Computed values

We ran PBEsol on r2SCAN geometries on Ru substituting for Ti in amorphous Ti38B25N37 (averaged over the different sites) (remark: not checked against measurements; a learned potential made the glass; the electronic state varies in some hops; sites were chosen for an easy hop of the host's atom) and found that its barrier to jump into a neighbouring Ti vacancy is 2.07 eV.

When Na substituting for Ti in amorphous TiN (averaged over the different sites) is calculated with PBEsol on r2SCAN geometries (remark: not checked against measurements; a learned potential made the glass; sites were chosen for an easy hop of the host's atom), the barrier to jump into a neighbouring Ti vacancy is 0.43 eV.

When Ru on Ti's site in amorphous TiN (mean over sites) is calculated with r²SCAN (remark: not checked against measurements; a learned potential made the glass; some hops don't start from their lowest state; the electronic state varies in some hops; sites were chosen for an easy hop of the host's atom), the barrier to jump into a neighbouring Ti vacancy is 1.19 eV.

When Ru substituting for Ti in amorphous Ti42Si8N50 (averaged over the different sites) is calculated with PBEsol on r2SCAN geometries (remark: not checked against measurements; a learned potential made the glass; some hops don't start from their lowest state; the electronic state varies in some hops; sites were chosen for an easy hop of the host's atom), the barrier to jump into a neighbouring Ti vacancy is 1.18 eV.

We ran RPBE on r2SCAN geometries on Si substituting for Ti in amorphous Ti42C17N41 (averaged over the different sites) (remark: not checked against measurements; a learned potential made the glass; some hops end in hardly any well; sites were chosen for an easy hop of the host's atom) and found that its barrier to jump into a neighbouring Ti vacancy is 1.02 eV.

We ran r²SCAN on Ru substituting for Ti in amorphous TiSi (averaged over the different sites) (remark: not checked against measurements; a learned potential made the glass; sites were chosen for an easy hop of the host's atom) and found that its barrier to jump into a neighbouring Ti vacancy is 0.88 eV.

When Ag substituting for Ti in amorphous Ti42Si8N50 (averaged over the different sites) is calculated with RPBE on r2SCAN geometries (remark: not checked against measurements; a learned potential made the glass; sites were chosen for an easy hop of the host's atom), the barrier to jump into a neighbouring Ti vacancy is 0.25 eV.

When W substituting for Ti in amorphous TiSi (averaged over the different sites) is calculated with RPBE on r2SCAN geometries (remark: not checked against measurements; a learned potential made the glass; sites were chosen for an easy hop of the host's atom), the barrier to jump into a neighbouring Ti vacancy is 1.15 eV.

When Ir substituting for Ti in amorphous Ti42C17N41 (averaged over the different sites) is calculated with r²SCAN (remark: not checked against measurements; a learned potential made the glass; sites were chosen for an easy hop of the host's atom), the barrier to jump into a neighbouring Ti vacancy is 1.05 eV.

When Ru substituting for Ti in amorphous TiB2 (averaged over the different sites) is calculated with PBEsol on r2SCAN geometries (remark: not checked against measurements; a learned potential made the glass; sites were chosen for an easy hop of the host's atom), the barrier to jump into a neighbouring Ti vacancy is 1.66 eV.

When Rh substituting for Ti in amorphous TiB2 (averaged over the different sites) is calculated with r²SCAN (remark: not checked against measurements; a learned potential made the glass; sites were chosen for an easy hop of the host's atom), the barrier to jump into a neighbouring Ti vacancy is 1.30 eV.

When Al substituting for Ti in amorphous TiB2 (averaged over the different sites) is calculated with PBEsol on r2SCAN geometries (remark: not checked against measurements; a learned potential made the glass; other atoms move most in some hops; some hops end in hardly any well; sites were chosen for an easy hop of the host's atom), the barrier to jump into a neighbouring Ti vacancy is 0.86 eV and the activation energy of the vacancy hop relative to that of Ti itself (difference in barriers minus vacancy binding) is -1.02 eV.

We ran PBEsol on r2SCAN geometries on Zn substituting for Ti in amorphous TiN (averaged over the different sites) (remark: not checked against measurements; a learned potential made the glass; some hops end in hardly any well; only 2 sites gave a value; sites were chosen for an easy hop of the host's atom) and found that its barrier to jump into a neighbouring Ti vacancy is 0.26 eV and its activation energy of the vacancy hop relative to that of Ti itself (difference in barriers minus vacancy binding) is -1.30 eV.

When Ir substituting for Ti in amorphous TiN (averaged over the different sites) is calculated with RPBE on r2SCAN geometries (remark: not checked against measurements; a learned potential made the glass; some hops don't start from their lowest state; sites were chosen for an easy hop of the host's atom), the barrier to jump into a neighbouring Ti vacancy is 0.47 eV.

We ran r²SCAN on Si on Ti's site in amorphous TiSi (mean over sites) (remark: not checked against measurements; a learned potential made the glass; sites were chosen for an easy hop of the host's atom) and found that its barrier to jump into a neighbouring Ti vacancy is 0.48 eV.

When B substituting for Ti in amorphous TiN (averaged over the different sites) is calculated with r²SCAN (remark: not checked against measurements; a learned potential made the glass; sites were chosen for an easy hop of the host's atom), the barrier to jump into a neighbouring Ti vacancy is 1.09 eV.